First-principles data

DFT-r2SCAN predicts that Sn6S3SeTe2 (space group #12) has a volume of 27.5 Å³ per atom. MACE-MPA-0 (machine-learned potential) predicts that RbGaO2 (space group #122) has a volume of 17.0 Å³ per atom.